Calculated properties

r2SCAN predicts that Zn substituting for Al (next to 3 Ni) in CoNiAl6 in P-6m2 (4.17% Zn) has a lattice constant a of 4.130 Å, a lattice constant c of 7.501 Å, a mean distance from the doped site to its 3 nearest neighbours of 2.423 Å and a change in volume per atom of -0.228 %.
r2SCAN predicts that Sn2Ge9Si in Cm, #8 has a lattice constant a of 21.37 Å, a lattice constant b of 4.103 Å and a lattice constant c of 7.126 Å.
r2SCAN gives VZrN2 in I41/amd, #141 (remark: not the ground state) a lattice constant a of 4.446 Å and a lattice constant c of 8.789 Å.
r2SCAN gives a La-on-Ba substitution in Ca5Ba4 in I4/mmm, #139 (substitution level 1/12) a lattice constant a of 12.23 Å, a lattice constant c of 6.216 Å, a mean distance from the doped site to its 12 nearest neighbours of 4.164 Å and a change in volume per atom of -2.579 %.